Computed values

transition-state theory on HSE06-D3(BJ)//r2SCAN+rVV10 with a CCSD(T) cluster correction gives the etch step (*O)SiF3 + HF(g) + H2O(g) → *OH + H2O(g) + SiF4(g) (HF breaking the last Si-O back bond, with H2O as the proton's relay; once the site has reacted with 1 HF) on a-SiO2 with 4.1 F atoms/nm² (at the Si that starts bonded to F at 1.56, F at 1.57, F at 1.57 and O at 1.61 Å, whose 1.61 Å bond breaks, 1.45 nm² cell) (remark: r2SCAN+rVV10 missed its lab check on barriers; one patch of a glass that a learned potential made; one site of one small amorphous model; the saddle may be that of another motion; the surface is metastable, as it has a lower form) a base-10 logarithm of the first-order rate constant in s⁻¹ for reaction of the adsorbed reactant at 25 °C of 1.2, a base-10 logarithm of the first-order rate constant in s⁻¹ for reaction of the adsorbed reactant at 250 °C of 5.5 and a base-10 logarithm of the first-order rate constant in s⁻¹ for reaction of the adsorbed reactant at 600 °C of 7.8. transition-state theory on HSE06-D3(BJ)//r2SCAN+rVV10 with a ωB97M-V cluster correction predicts that the etch step (*Si)3SiBr + H2O(g) → (*Si)2SiBr(OH) + *SiH (H2O breaking the Si-Si back bond) on (111)-oriented silicon in which every top surface atom carries one Br atom (1.15 nm² cell) (remark: r2SCAN+rVV10 missed its lab check on barriers; a higher saddle may lie on the way) has a base-10 logarithm of the first-order rate constant in s⁻¹ for reaction of the adsorbed reactant at 25 °C of -37.9.